Simulation summary

Crystal, Symmetry, Functional, Result
Cu2BeSiSe4, "I-42m, tetragonal", r2SCAN, F_vib including zero-point energy at 50 K 38 meV per atom; F_vib including zero-point energy at 100 K 35 meV per atom; F_vib including zero-point energy at 200 K 17 meV per atom; F_vib including zero-point energy at 298 K -10 meV per atom; F_vib including zero-point energy at 600 K -135 meV per atom; F_vib including zero-point energy at 1000 K -359 meV per atom
K6MnSe4, "P63mc, hexagonal", r²SCAN+rVV10, 1D u_rms(K) at 0 K 0.066 Å; 1D u_rms(Mn) at 0 K 0.050 Å; 1D u_rms(Se) at 0 K 0.050 Å